Computed values

- BiNaSe$_{2}$ (space group R-3m): PBEsol (remark: doubtful) lattice constant c 21.06 Å
- GaAlN2 (space group P3m1), +2.4% biaxial strain in the (10-10) plane: r2SCAN lattice constant c 5.219 Å, density 4.587 g/cm³, mean distance to the nearest neighbour 1.922 Å, shortest distance from Ga to its first shell of neighbours 1.946 Å, longest distance from Ga to its first shell of neighbours 1.999 Å, strain normal to the (10-10) plane -1.395 %